Simulation summary

crystal  space group  theory  result  experimental value
LiO3W  #12  r²SCAN+U shifted to the HSE06 gap  index of refraction at 589 nm for light polarized 42° from the c-axis 2.03; refractive index n at 21° from [100] (λ = 589 nm) 2.48; index of refraction along b at a wavelength of 589 nm 2.96  -
B2H10LiN2Na  #2  r²SCAN+rVV10 shifted to the HSE06 gap  index of refraction at 589 nm for light polarized 31° from the c-axis 1.57; refractive index at 589 nm in a direction 52° from the b axis 1.58; refractive index n at 38° from [100] (λ = 589 nm) 1.59  -
NaZn3F7  C2/c  r²SCAN shifted to the HSE06 gap  index of refraction at 589 nm for light polarized 59° from the c-axis 1.47; index of refraction along b at a wavelength of 589 nm 1.48; refractive index n at 26° from [100] (λ = 589 nm) 1.49  -
Cs3Pd2Cl7  I4/mmm  r²SCAN+rVV10 shifted to the HSE06 gap  ordinary index n_o at 589 nm (E ⊥ c) 5.12; refractive index at 589 nm for light polarized along c 2.79  -
RbBiNiBr6  P312  r²SCAN+U+rVV10 shifted to the HSE06 gap  ordinary index n_o at 589 nm (E ⊥ c) 2.07; refractive index at 589 nm for light polarized along c 1.98  -
Al2BCa2FeO16Si4  #2  r²SCAN+U shifted to the HSE06 gap  refractive index n at 22° from [100] (λ = 589 nm) 1.72; principal refractive index at 589 nm approximately along b* 1.74; index of refraction at 589 nm for light polarized 10° from the c-axis 1.76  -
OPrSbZn  #129  r²SCAN shifted to the HSE06 gap  ordinary index n_o at 589 nm (E ⊥ c) 3.84; refractive index at 589 nm for light polarized along c 3.48  -
Ce3Rb4S8Tb  #166  r²SCAN+rVV10 shifted to the HSE06 gap  ordinary index n_o at 589 nm (E ⊥ c) 2.10; refractive index at 589 nm for light polarized along c 1.99  -
BiInO3  #62  r²SCAN shifted to the HSE06 gap+SOC  index of refraction for a-polarized light (589 nm) 2.45; index of refraction along b at a wavelength of 589 nm 2.50; refractive index at 589 nm for light polarized along c 2.51  -
O7PbRb2Si2  #15  r²SCAN shifted to the HSE06 gap  refractive index n at 38° from [100] (λ = 589 nm) 1.78; index of refraction along b at a wavelength of 589 nm 1.80; index of refraction at 589 nm for light polarized 22° from the c-axis 1.80  -
Ag2Cl8PbPu  #2  r²SCAN+rVV10 shifted to the HSE06 gap  refractive index at 589 nm in a direction 40° from the b axis 2.00; refractive index n at 43° from [100] (λ = 589 nm) 1.59; index of refraction at 589 nm for light polarized 48° from the c-axis 1.71  -
Cu2Ho2O5  #33  r²SCAN shifted to the HSE06 gap  index of refraction for a-polarized light (589 nm) 2.06; index of refraction along b at a wavelength of 589 nm 1.96; refractive index at 589 nm for light polarized along c 2.04  -
LiGaP2Se6  P-31c  r²SCAN+rVV10 shifted to the HSE06 gap  ordinary index n_o at 589 nm (E ⊥ c) 3.30; refractive index at 589 nm for light polarized along c 2.65  -
CsNaO7U2  #123  r²SCAN shifted to the HSE06 gap  ordinary index n_o at 589 nm (E ⊥ c) 2.04; refractive index at 589 nm for light polarized along c 2.03  -
C5H6N2O4  #2  r²SCAN+rVV10 shifted to the HSE06 gap  refractive index n at 31° from [100] (λ = 589 nm) 1.45; refractive index at 589 nm in a direction 14° from the b axis 1.71; index of refraction at 589 nm for light polarized 39° from the c-axis 1.82  -
Ba2CaGa2P4  #12  r²SCAN+rVV10 shifted to the HSE06 gap  index of refraction along b at a wavelength of 589 nm 3.37; index of refraction at 589 nm for light polarized 28° from the c-axis 3.54; refractive index n at 48° from [100] (λ = 589 nm) 3.73  -
CrCs4S4  #137  r²SCAN+rVV10 shifted to the HSE06 gap  ordinary index n_o at 589 nm (E ⊥ c) 2.14; refractive index at 589 nm for light polarized along c 2.09  -
C12H20MnN6O8S2  #12  r²SCAN+rVV10 shifted to the HSE06 gap  index of refraction along b at a wavelength of 589 nm 1.51; index of refraction at 589 nm almost perpendicular to the ab-plane 1.70; refractive index n at 7° from [100] (λ = 589 nm) 2.15  -
double perovskite CaO6OsSr2  -  r²SCAN shifted to the HSE06 gap  index of refraction at 589 nm for light polarized 7° from the c-axis 0.51; index of refraction along b at a wavelength of 589 nm 1.49; refractive index at 589 nm nearly normal to the bc plane 3.51  -
AgF6RbRh  #149  r²SCAN shifted to the HSE06 gap  ordinary index n_o at 589 nm (E ⊥ c) 1.23; refractive index at 589 nm for light polarized along c 1.55  -
Gd2LiO6Os  #14  r²SCAN shifted to the HSE06 gap  index of refraction at 589 nm for light polarized 3° from the c-axis 2.28; refractive index at 589 nm nearly normal to the bc plane 2.34; index of refraction along b at a wavelength of 589 nm 2.42  -
AmO7Ta2  #12  r²SCAN shifted to the HSE06 gap  index of refraction at 589 nm for light polarized 48° from the c-axis 2.39; refractive index n at 41° from [100] (λ = 589 nm) 2.70; index of refraction along b at a wavelength of 589 nm 2.93  -
In3Na7Se8  #2  r²SCAN+rVV10 shifted to the HSE06 gap  index of refraction at 589 nm for light polarized 38° from the c-axis 2.44; refractive index at 589 nm in a direction 42° from the b axis 2.48; refractive index n at 15° from [100] (λ = 589 nm) 2.54  -
4H-Ge  #194  r²SCAN shifted to the HSE06 gap  ordinary index n_o at 589 nm (E ⊥ c) 5.07; refractive index at 589 nm for light polarized along c 4.69  Ge (Fd-3m): refractive index = 4.02 (infrared range); Ge (diamond, Fd-3m): refractive index = 4 (298 K)